Relaxed structures from a DFT study of these cases:
- an N vacancy with added 2 F near the interface of Si3N4 on the polar faces of GaN
- an N vacancy near the interface of Si3N4 on the polar faces of GaN

They can include metastable forms and reference structures, such as a clean host or a free molecule. Learned potentials proposed many of the starting structures, and made any amorphous part.

A periodic cell (F2Ga75H21N145Si50, net moment 1 μB), relaxed in HSE06:
293
Lattice="11.4786 0 0 -0.4415 11.4701 0 -0.2932 -0.2245 23.9293" pbc="T T T"
H 7.247 10.296 0.024
N 10.168 1.233 0.447
N 0.036 6.632 0.54
N 9.191 4.406 0.685
N 7.001 1.966 0.812
N 3.846 2.714 0.836
N 0.77 3.567 0.834
N 6.14 4.982 0.761
N 2.173 8.859 0.832
N 10.543 9.637 0.788
N 4.311 11.087 0.775
N 1.691 0.434 0.858
N 3.063 5.779 0.881
N 8.311 7.359 0.931
N 5.273 8.081 0.898
N 7.423 10.402 1.01
Ga 8.745 2.5 1.248
Ga 10.14 7.841 1.349
Ga 9.236 10.973 1.314
Ga 6.535 0.272 1.444
Ga 3.383 0.902 1.448
Ga 0.41 1.684 1.358
Ga 5.698 3.174 1.403
Ga 10.959 4.877 1.409
Ga 4.761 6.263 1.409
Ga 1.788 7.032 1.361
Ga 0.846 10.184 1.388
Ga 2.59 4.084 1.461
Ga 7.852 5.563 1.456
Ga 3.922 9.339 1.49
Ga 7.005 8.616 1.565
N 0.359 1.747 3.335
N 8.802 2.507 3.266
N 10.973 4.837 3.332
N 1.697 7.095 3.348
N 10.108 7.85 3.315
N 9.224 10.942 3.294
N 6.538 0.199 3.398
N 3.481 0.95 3.4
N 5.659 3.263 3.364
N 2.575 4.005 3.405
N 7.88 5.553 3.381
N 4.821 6.321 3.381
N 3.914 9.367 3.41
N 0.819 10.126 3.361
N 7.008 8.616 3.471
Ga 1.687 0.455 3.979
Ga 10.097 1.241 3.987
Ga 7.017 1.999 3.952
Ga 3.906 2.736 4.02
Ga 0.808 3.514 3.993
Ga 9.219 4.267 3.97
Ga 6.101 5.031 4.011
Ga 3.029 5.812 3.974
Ga -0.045 6.605 4.007
Ga 8.355 7.337 4.018
Ga 2.126 8.866 4.019
Ga 10.534 9.653 3.97
Ga 7.461 10.436 4.002
Ga 5.229 8.086 4.053
Ga 4.35 11.16 4.053
N 10.096 1.228 5.948
N 7.013 1.992 5.928
N 0.812 3.522 5.948
N 9.221 4.27 5.922
N 3.028 5.816 5.941
N 10.53 9.656 5.93
N 1.69 0.464 5.951
N 3.905 2.747 5.968
N 6.108 5.033 5.955
N -0.059 6.589 5.954
N 8.342 7.346 5.975
N 5.224 8.101 5.989
N 2.133 8.881 5.967
N 7.459 10.426 5.954
N 4.349 11.163 5.995
Ga 7.88 5.528 6.529
Ga 6.562 0.216 6.601
Ga 3.45 0.97 6.611
Ga 0.382 1.739 6.615
Ga 8.769 2.489 6.587
Ga 5.673 3.241 6.587
Ga 2.585 4.033 6.586
Ga 10.981 4.798 6.582
Ga 4.786 6.306 6.602
Ga 1.718 7.093 6.593
Ga 10.122 7.887 6.577
Ga 6.991 8.649 6.553
Ga 3.893 9.379 6.613
Ga 0.812 10.16 6.617
Ga 9.221 10.921 6.611
N 8.764 2.497 8.542
N 5.669 3.235 8.539
N 2.591 4.038 8.537
N 10.982 4.815 8.531
N 7.872 5.542 8.477
N 1.715 7.099 8.535
N 6.992 8.647 8.517
N 6.556 0.197 8.563
N 3.454 0.972 8.559
N 0.389 1.747 8.579
N 4.796 6.3 8.556
N 10.103 7.91 8.551
N 3.895 9.364 8.551
N 0.811 10.153 8.578
N 9.218 10.921 8.564
Ga 8.323 7.346 8.887
Ga 9.212 4.294 9.123
Ga 10.1 1.23 9.215
Ga 6.998 1.981 9.196
Ga 3.891 2.754 9.207
Ga 0.84 3.543 9.207
Ga 6.115 5.008 9.157
Ga 3.012 5.812 9.205
Ga -0.051 6.614 9.154
Ga 5.228 8.096 9.156
Ga 2.131 8.875 9.226
Ga 7.462 10.419 9.206
Ga 4.323 11.15 9.181
Ga 1.709 0.456 9.261
Ga 10.541 9.703 9.307
F 7.776 7.09 10.799
N 9.195 4.347 11.053
N 6.089 4.934 11.116
N -0.058 6.673 11.072
N 5.238 8.07 11.097
N 4.287 11.104 11.113
N 1.725 0.471 11.211
N 10.094 1.253 11.151
N 7.001 1.969 11.165
N 3.872 2.762 11.158
N 0.836 3.607 11.163
N 3.012 5.826 11.151
N 2.142 8.856 11.176
N 7.459 10.417 11.169
N 10.586 9.808 11.283
Ga 6.479 0.178 11.748
Ga 8.8 2.537 11.724
Ga 10.966 4.903 11.654
Ga 4.792 6.259 11.723
Ga 0.391 1.782 11.8
Ga 5.624 3.168 11.789
Ga 7.781 5.388 11.814
Ga 1.687 7.083 11.836
Ga 10.166 8.008 11.783
Ga 6.905 8.723 11.785
Ga 3.906 9.304 11.773
Ga 3.474 0.969 11.853
Ga 2.593 4.07 11.92
Ga 0.931 10.174 12.017
Ga 9.172 11.038 12.025
H 0.36 1.964 13.319
H 3.654 1.103 13.431
F -0.193 11.163 13.516
N 6.047 -0.02 13.567
N 8.954 2.965 13.567
N 10.833 5.201 13.595
N 8.155 5.793 13.611
N 5.056 6.05 13.609
N 7.011 8.232 13.587
N 10.069 7.849 13.683
N 2.936 4.265 13.809
N 1.444 7.12 13.765
N 4.112 8.633 13.757
N 8.948 0.052 13.862
N 5.555 3.095 13.872
H 0.02 4.534 14.013
N 1.71 9.783 13.957
H 6.528 3.334 14.098
Si 9.203 4.569 14.102
Si 8.462 7.437 14.145
H 4.323 9.569 14.135
Si 5.517 7.558 14.216
Si -0.163 6.825 14.295
Si 4.544 4.608 14.363
H 0.439 2.698 14.483
Si 2.438 8.328 14.516
Si 5.609 1.305 14.615
Si 6.977 11.189 14.582
Si 8.846 1.648 14.667
Si 0.749 10.699 14.939
N 0.543 3.417 15.207
N 7.249 1.371 15.296
Si 2.173 3.894 15.294
H 9.767 10.45 15.271
N 1.459 0.81 15.541
N 9.21 4.351 15.765
N 10.638 10.62 15.768
N 4.648 0.449 15.92
N 10.084 1.826 15.928
N 3.343 2.7 15.857
N 5.724 7.621 15.921
N 8.503 7.876 15.855
N 6.6 10.166 15.902
N -0.368 6.766 16.036
N 4.699 4.789 16.089
Si 10.596 3.454 16.196
N 2.836 8.008 16.195
Si 2.991 1.129 16.292
Si -0.101 0.842 16.359
H 9.081 5.146 16.374
N 1.965 5.24 16.429
Si 7.055 8.592 16.436
N 1.325 10.068 16.828
Si 9.834 7.577 16.913
Si 4.403 7.912 16.926
Si 5.288 10.852 16.903
Si 4.52 3.297 16.983
H 6.413 2.031 17.058
Si 3.466 5.374 17.216
Si 0.506 5.725 17.176
Si -0.246 10.176 17.365
N 4.269 9.565 17.522
N 11.062 4.199 17.638
Si 2.518 9.187 17.55
N 5.691 2.333 17.719
H 6.823 6.039 17.848
N 2.591 1.341 17.942
N -0.112 0.303 18.042
N 10.351 8.907 17.953
N 9.409 6.433 18.101
N 4.107 6.668 18.113
N 6.861 0.106 18.17
N 3.51 3.982 18.212
N 7.105 8.762 18.151
H 2.099 0.588 18.393
N 0.613 6.726 18.603
H 8.766 2.123 18.661
Si 7.94 5.983 18.804
Si 2.679 2.717 18.949
Si 7.38 10.353 18.878
Si 5.919 1.261 19.144
N 9.66 2.192 19.138
Si 10.07 3.877 19.074
N 8.367 4.419 19.349
N 2.117 8.848 19.313
Si 10.376 0.672 19.446
Si 10.578 6.504 19.389
N 8.989 10.66 19.506
Si 10.119 9.287 19.647
Si 6.514 8.118 19.716
Si 4.294 6.266 19.831
Si 1.621 7.265 19.93
N 4.991 -0.074 19.954
N 1.306 3.026 19.975
N 3.813 2.285 20.138
N 10.936 4.97 20.096
N 5.441 4.892 20.189
N 2.579 5.858 20.274
N 7.507 6.853 20.252
N 9.904 7.767 20.328
N 4.909 7.919 20.272
N 6.651 9.746 20.316
N 6.405 2.467 20.361
Si 7.118 4.033 20.439
N 2.151 0.31 20.512
Si 1.138 4.656 20.617
N -0.012 9.883 20.586
Si 1.735 10.053 20.565
Si 3.786 0.721 20.803
Si 4.906 3.351 20.758
Si 4.795 9.733 20.797
Si 1.145 1.595 21.059
H -0.366 10.689 21.113
N 11.004 0.925 21.153
N 0.708 7.358 21.549
Si 8.697 7.365 21.474
H 0.164 8.217 21.499
N 3.154 9.879 21.664
Si 7.272 10.085 21.915
N 8.382 0.272 22.154
N 7.374 4.291 22.176
N 0.786 4.827 22.328
N 8.206 8.734 22.328
N 4.531 3.623 22.418
N 9.551 6.021 22.367
N 5.542 10.141 22.4
H 7.576 0.818 22.475
N 4.084 0.929 22.479
Si 9.817 1.252 22.51
N 1.686 2.297 22.543
N 10.131 3.028 22.527
H 5.501 6.112 22.563
Si -0.159 6.231 22.641
Si 8.979 4.391 22.838
Si 5.797 4.714 22.936
Si 3.438 2.399 23.043
Si 0.389 3.349 23.042
Si 4.064 10.819 22.953
H 1.935 8.637 23.741
H 10.179 9.393 23.699
H 5.024 7.913 23.811
H 7.966 7.296 23.852

A periodic cell (F2Ga75H21N145Si50, charge -1), relaxed in HSE06:
293
Lattice="11.4786 0 0 -0.4415 11.4701 0 -0.2932 -0.2245 23.9293" pbc="T T T"
H 7.238 10.307 0.019
N 10.172 1.229 0.445
N 0.037 6.628 0.544
N 9.193 4.403 0.677
N 7.004 1.964 0.803
N 3.85 2.716 0.834
N 0.771 3.562 0.837
N 6.144 4.982 0.752
N 2.176 8.857 0.828
N 10.548 9.634 0.782
N 4.319 11.087 0.78
N 1.696 0.431 0.856
N 3.064 5.777 0.872
N 8.314 7.358 0.922
N 5.274 8.079 0.888
N 7.426 10.403 1.004
Ga 8.748 2.497 1.242
Ga 10.142 7.84 1.346
Ga 9.24 10.97 1.31
Ga 6.54 0.273 1.447
Ga 3.388 0.902 1.446
Ga 0.414 1.679 1.36
Ga 5.703 3.173 1.396
Ga 10.961 4.874 1.407
Ga 7.855 5.562 1.448
Ga 4.762 6.261 1.4
Ga 1.791 7.03 1.36
Ga 0.851 10.181 1.387
Ga 2.593 4.084 1.46
Ga 3.926 9.337 1.488
Ga 7.007 8.616 1.554
N 0.363 1.745 3.333
N 8.804 2.501 3.254
N 10.976 4.835 3.324
N 1.701 7.093 3.343
N 10.112 7.848 3.307
N 9.228 10.94 3.287
N 6.541 0.199 3.396
N 3.484 0.948 3.396
N 5.662 3.259 3.354
N 2.579 4.005 3.401
N 7.881 5.549 3.37
N 4.822 6.32 3.369
N 3.917 9.364 3.405
N 0.823 10.122 3.357
N 7.009 8.615 3.458
Ga 1.691 0.452 3.979
Ga 10.098 1.238 3.984
Ga 7.02 1.999 3.952
Ga 3.91 2.735 4.018
Ga 0.811 3.514 3.991
Ga 9.223 4.261 3.959
Ga 6.1 5.028 4.003
Ga 3.034 5.811 3.976
Ga -0.042 6.603 4.002
Ga 8.357 7.336 4.008
Ga 5.234 8.082 4.05
Ga 2.131 8.863 4.021
Ga 10.537 9.651 3.968
Ga 7.465 10.433 3.998
Ga 4.353 11.157 4.051
N 1.692 0.461 5.946
N 10.098 1.226 5.94
N 7.013 1.991 5.921
N 0.815 3.524 5.942
N 9.228 4.26 5.9
N 6.1 5.028 5.938
N 3.033 5.817 5.94
N -0.057 6.588 5.943
N 10.532 9.653 5.922
N 7.463 10.425 5.943
N 3.907 2.745 5.961
N 8.343 7.341 5.955
N 5.23 8.095 5.98
N 2.139 8.877 5.965
N 4.353 11.157 5.988
Ga 7.88 5.516 6.502
Ga 6.566 0.214 6.6
Ga 3.455 0.966 6.606
Ga 0.383 1.741 6.609
Ga 8.769 2.487 6.587
Ga 5.675 3.24 6.591
Ga 2.589 4.034 6.586
Ga 10.978 4.8 6.578
Ga 4.793 6.306 6.614
Ga 1.718 7.087 6.597
Ga 10.12 7.883 6.57
Ga 6.996 8.646 6.551
Ga 3.905 9.372 6.617
Ga 0.814 10.153 6.614
Ga 9.222 10.919 6.611
N 7.872 5.512 8.417
N 3.457 0.968 8.546
N 8.761 2.491 8.538
N 5.665 3.228 8.537
N 2.594 4.043 8.533
N 10.974 4.824 8.52
N 1.71 7.093 8.535
N 10.098 7.909 8.531
N 7.005 8.65 8.499
N 3.915 9.354 8.55
N 6.555 0.197 8.551
N 0.391 1.756 8.568
N 4.805 6.302 8.565
N 0.814 10.144 8.57
N 9.222 10.927 8.558
Ga 8.322 7.327 8.876
Ga 9.202 4.294 9.117
Ga 1.709 0.456 9.235
Ga 10.102 1.236 9.215
Ga 6.992 1.975 9.206
Ga 3.886 2.751 9.209
Ga 0.836 3.562 9.194
Ga 6.123 5.001 9.172
Ga 3.016 5.818 9.218
Ga -0.063 6.625 9.171
Ga 5.262 8.095 9.195
Ga 2.149 8.867 9.212
Ga 7.462 10.421 9.215
Ga 4.327 11.146 9.181
Ga 10.534 9.696 9.305
F 7.569 6.809 10.573
N 9.177 4.347 11.047
N 0.822 3.649 11.138
N 6.039 4.883 11.138
N -0.136 6.728 11.081
N 5.338 8.081 11.128
N 4.28 11.105 11.106
N 1.715 0.465 11.176
N 10.107 1.289 11.153
N 6.987 1.966 11.172
N 3.838 2.748 11.155
N 2.994 5.849 11.162
N 2.186 8.848 11.156
N 7.445 10.472 11.158
N 10.582 9.817 11.268
Ga 10.94 4.943 11.644
Ga 8.784 2.547 11.724
Ga 4.798 6.28 11.723
Ga 6.471 0.162 11.759
Ga 3.455 0.952 11.843
Ga 0.409 1.816 11.762
Ga 5.59 3.14 11.801
Ga 7.745 5.362 11.823
Ga 1.635 7.108 11.836
Ga 9.903 8.053 11.757
Ga 7.223 8.636 11.754
Ga 3.976 9.287 11.767
Ga 2.579 4.085 11.917
Ga 0.928 10.134 11.888
Ga 9.148 11.065 11.984
H 0.609 2.039 13.267
H 3.604 1.08 13.423
F -0.367 11.316 13.425
N 6.001 -0.029 13.578
N 8.942 2.979 13.57
N 10.825 5.226 13.594
N 8.14 5.805 13.611
N 5.029 6.071 13.619
N 6.991 8.269 13.631
N 10.049 7.881 13.695
N 8.9 0.075 13.835
N 2.921 4.254 13.813
N 1.429 7.182 13.773
N 4.074 8.679 13.772
N 5.522 3.084 13.876
N 1.614 9.853 13.924
H 0.016 4.564 14.012
H 6.497 3.311 14.101
Si 9.195 4.588 14.1
H 4.321 9.619 14.122
Si 8.444 7.458 14.152
Si 5.499 7.59 14.209
Si -0.182 6.866 14.284
Si 4.527 4.615 14.355
H 0.409 2.706 14.472
Si 2.393 8.415 14.527
Si 5.566 1.287 14.635
Si 6.948 11.179 14.574
Si 8.802 1.65 14.657
Si 0.582 10.872 14.675
N 0.518 3.416 15.202
N 7.211 1.367 15.301
Si 2.163 3.855 15.294
N 1.386 0.806 15.537
H 9.836 10.165 15.462
N 9.203 4.367 15.765
N 10.713 10.566 15.778
N 10.041 1.824 15.922
N 3.302 2.626 15.863
N 5.705 7.615 15.924
N 8.51 7.888 15.876
N 6.598 10.164 15.914
N 4.621 0.402 15.951
N -0.357 6.779 16.038
N 4.672 4.744 16.085
Si 10.578 3.451 16.192
N 2.797 8.109 16.222
Si 2.931 1.037 16.338
Si -0.173 0.82 16.375
N 1.963 5.226 16.42
H 9.096 5.17 16.367
Si 7.046 8.585 16.436
Si 9.862 7.608 16.916
Si 4.383 7.909 16.916
Si 5.295 10.833 16.923
Si 4.476 3.247 16.973
H 6.389 2.013 17.051
Si 3.461 5.35 17.211
Si 0.511 5.728 17.171
N 1.535 10.332 17.214
Si -0.083 10.22 17.418
N 11.053 4.196 17.637
N 4.348 9.524 17.606
N 5.669 2.309 17.719
Si 2.599 9.218 17.691
H 6.837 6.058 17.843
N 10.451 8.935 17.936
N -0.164 0.327 18.036
N 2.543 1.369 17.968
N 9.429 6.461 18.103
N 4.081 6.659 18.102
N 6.879 0.102 18.183
N 3.501 3.971 18.214
N 7.131 8.752 18.157
H 2.169 0.575 18.46
N 0.639 6.711 18.617
H 8.748 2.132 18.688
Si 7.958 6 18.795
Si 7.394 10.341 18.883
Si 2.659 2.729 18.963
Si 5.928 1.252 19.141
Si 10.069 3.877 19.074
N 9.64 2.197 19.168
N 8.367 4.428 19.333
Si 10.596 6.505 19.388
N 2.191 8.784 19.415
Si 10.361 0.673 19.452
N 8.999 10.645 19.517
Si 10.152 9.289 19.626
Si 6.521 8.112 19.713
Si 4.294 6.258 19.822
N 4.993 -0.074 19.962
N 1.287 3.018 19.992
Si 1.64 7.231 19.967
N 10.933 4.969 20.101
N 3.791 2.293 20.159
N 5.445 4.89 20.18
N 2.59 5.823 20.301
N 7.521 6.853 20.253
N 9.922 7.774 20.322
N 4.922 7.902 20.279
N 6.654 9.739 20.32
N 6.402 2.47 20.351
Si 7.116 4.04 20.423
N 2.163 0.294 20.541
Si 1.132 4.644 20.629
N 0.01 9.877 20.583
Si 1.757 10.032 20.595
Si 3.793 0.727 20.813
Si 4.905 3.351 20.752
Si 4.805 9.725 20.806
Si 1.149 1.581 21.068
H -0.348 10.688 21.1
N 11.007 0.914 21.159
Si 8.712 7.37 21.465
H 0.173 8.203 21.505
N 0.713 7.342 21.571
N 3.174 9.874 21.697
Si 7.286 10.08 21.912
N 8.388 0.27 22.152
N 7.379 4.289 22.165
N 0.782 4.819 22.338
N 8.221 8.733 22.329
N 4.538 3.625 22.414
N 9.555 6.021 22.367
N 5.561 10.142 22.407
H 7.581 0.812 22.476
N 4.103 0.933 22.487
Si 9.822 1.247 22.509
N 1.69 2.291 22.55
N 10.134 3.022 22.527
H 5.51 6.112 22.555
Si -0.16 6.223 22.65
Si 8.981 4.388 22.83
Si 5.804 4.713 22.928
Si 3.445 2.4 23.041
Si 0.391 3.339 23.046
Si 4.082 10.822 22.96
H 1.941 8.634 23.738
H 10.182 9.391 23.693
H 7.973 7.297 23.843
H 5.022 7.914 23.8
